DFT results

| Compound | Case | Method | Remark | Sc–Si distance for the 2nd to 3rd nearest Si atoms among the neighbors of Sc and of its initial site [angstrom] | Sc–Si stretching force constant for the 2nd to 3rd nearest Si atoms among the neighbors of Sc and of its initial site [eV/Å²] | Sc–Si distance (4th to 5th nearest Si among the neighbors of Sc and of its initial site) [angstrom] | Longitudinal spring constant between scandium and its 4th through 5th nearest silicon atoms among the neighbors of its relaxed and initial positions [eV/Å²] | Sc–Si distance (6th nearest Si among the neighbors of Sc and of its original site) [angstrom] | k_stretch(Sc–Si) for the 6th closest Si to Sc among those adjacent to it or to its initial site [eV/Å²] |
|---|---|---|---|---|---|---|---|---|---|
| 4H-SiC | scandium on the carbon site, 4H polytype, Sc on the hexagonal C site and relaxed off it, q = +3, 2 unpaired electrons, resembling an interstitial next to a vacancy | HSE06 | from a small supercell, whose images affect the defect strongly | 2.42 | 11.3 | 2.46 | 8.8 | 3.28 | -0.3 |